Compound; System; Theory; Remark; Result
reaction Mo(Cp)* + H* → Mo* + CpH* on Mo/Si-terminated tetragonal MoSi2(110); -; harmonic transition-state theory on RPBE//rev-vdW-DF2; "the saddle has no imaginary mode on a rigid slab; the saddle is only one stage's, and another may be higher; DFT didn't follow the whole path"; "log10 of the forward rate constant in s⁻¹ at 200 °C, per site at unit coverages -14.8; log10 of the forward rate constant in s⁻¹ at 300 °C, per site at unit coverages -10.1; log10 of the forward rate constant in s⁻¹ at 400 °C, per site at unit coverages -6.9; log10 of the reverse rate constant in s⁻¹ at 300 °C, per site at unit coverages 8.3"
amorphous InGaZnO4; "Ga atom (neighbours O at 1.83, 1.87, 1.88 and 1.92 Å; nearest metal Zn at 2.89 Å; 2.22 Å from the defect) at an O vacancy (charge +2; the missing O was bonded to 2 In and 2 Ga; nearest metals Ga at 2.2 Å, In at 2.3 Å, Ga at 2.3 Å, In at 2.7 Å and Zn at 3.0 Å)"; r2SCAN ΔSCF; "not checked against measurements; a learned potential made the glass; includes a lasting rearrangement of the glass; without the cell's charged background, about 0.2 eV higher per unit of positive charge"; Ga 2p XPS binding energy shift vs. the mean over Ga atoms in the defect-free film 0.85 eV
formation of BCl(OH2)⁻ and Cl from the weakly bound fragment complex BCl2(OH2)⁻ in the gas phase; -; ωB97M-V//ωB97X-D3(BJ); not checked against measurements; energy change on dissociation at 0 K 4.97 eV
gaseous GaMe(CF3); name: methyl(trifluoromethyl)gallium; r2SCAN-D4//ωB97X-D3(BJ); not checked against measurements; "VIE 8.15 eV; adiabatic ionization energy 7.05 eV; EA (vertical) 1.21 eV; adiabatic electron affinity EA_ad 1.75 eV; vertical detachment energy of the anion 2.12 eV"